Calculated properties

| compound | symmetry | case | theory | remark | distance from the Re atom to its nearest neighbour, As (charge -2) [Å] | displacement of the Re atom from the lattice site (charge -2) [Å] |
|---|---|---|---|---|---|---|
| α-As2Te3 | C2/m, monoclinic | Re_As, on the 4i site with 6 Te neighbours at a mean 2.87 Å | HSE06 hybrid DFT | this charge state isn't settled | 2.42 | 0.60 |